Simulation summary

## Al5Ni3Pt2 (space group P4/mmm, tetragonal), (101)-oriented surface, 11.6 Å film
PET-OMAD-S (machine-learned potential) results
specific surface energy: 2.1 J m-2

## ordered MoSe0.5Te1.5 (space group Cm, monoclinic)
v2-sregTM results
electron effective mass: 0.60 m₀